Calculations on Sc7Zr2S11 [P-1] (reaction: anode_Li) with the RPA on a reaction (on r2SCAN's orbitals, with some energies from r2SCAN+rVV10) (remark: from its rivals) yield a RPA average voltage vs. Li down to 0.05 V of 0.42 V.
Calculations on MnScTiS₄ [Imma] (reaction: anode_Li) with the RPA on a reaction (on r2SCAN's orbitals, with some energies from r2SCAN) (remark: from its rivals) yield a RPA average voltage vs. Li down to 0.05 V of 0.91 V.
With the RPA on a reaction (on r2SCAN's orbitals, with some energies from r2SCAN), we obtain for NiMn₂S₄ [Fd3̄m] (remark: from its rivals) a RPA average voltage vs. Li down to 0.05 V of 1.73 V.
With the RPA on a reaction (on r2SCAN's orbitals, with some energies from r2SCAN), we obtain for Ni₂CrS₄ [Imma] (remark: from its rivals) a RPA average voltage vs. Li down to 0.05 V of 1.80 V.